First-principles data

The reaction O-WF5* + Me2NNH2 → O-WF4(NHNMe2)* + HF (co-reactant's ligand exchange; following O-H* + WF6 → O-WF5* + HF; the grafted W is bonded to one O of the surface) on α-cristobalite SiO2(101) surface with 4.9 single silanol groups/nm² (1.63 nm² cell) was studied in transition-state theory on HSE06-D3(BJ)//r2SCAN+rVV10 with a ωB97M-V cluster correction (remark: r2SCAN+rVV10 missed its lab check on barriers), where its log10 of the rate constant of crossing the barrier in s⁻¹ (from the adsorbed state, 100 °C) equals -4.1, its log10 of the rate constant of crossing the barrier in s⁻¹ (from the adsorbed state, 200 °C) equals -1.0, its log10 of the rate constant of crossing the barrier in s⁻¹ (from the adsorbed state, 300 °C) equals 1.0 and its log10 of the rate constant of crossing the barrier in s⁻¹ (from the adsorbed state, 400 °C) equals 2.4.